Simulation summary

## PdZr$_2$Te$_4$ (space group C2/m, monoclinic)
r2SCAN results
heat of formation: -0.91 eV atom⁻¹

## KSnBr$_3$ (space group Pnma, orthorhombic)
HSE06 results
calculated E$_g$^dir: 1.85 eV
bandgap calculated with spin–orbit coupling (SOC): 1.65 eV
mass per unit volume: 3.66 g/cm³
decomposition energy ΔE$_d$ (compound minus competing phases): -2 meV/atom

## Pd$_4$Zn$_3$Al (space group P4/mmm, tetragonal), (112) facet, slab: large
r2SCAN results
E$_{ads}$(C) from r2SCAN: 4.03 eV
E$_{ads}$ of CH$_3$ (r2SCAN): 0.84 eV
atomic carbon adsorption energy minus CH$_3$ adsorption energy from the r²SCAN meta-GGA: 3.19 eV

## KHg$_2$AlO$_4$ (space group P2/c, monoclinic)
r2SCAN results
volume per atom: 18.1 Å³/atom

## SrTi$_2$O$_4$ (space group Cmcm, orthorhombic)
HSE06 results
calculated E$_g$^dir: 2.06 eV
mass per unit volume: 5.04 g/cm³
decomposition energy ΔE$_d$ (compound minus competing phases): 32 meV/atom

## LiH$_2$AsO$_4$ (space group Pna2$_1$, orthorhombic)
HSE06 results
calculated E$_g$^dir: 6.34 eV

## Sc$_2$Zr$_5$GeSe$_{14}$ (space group P$\bar{1}$, triclinic)
r2SCAN results
shear elastic modulus: 22 GPa
elastic modulus: 53 GPa

## YbB$_4$ (space group P4/mbm, tetragonal)
r2SCAN results
shear elastic modulus: 136 GPa
elastic modulus: 320 GPa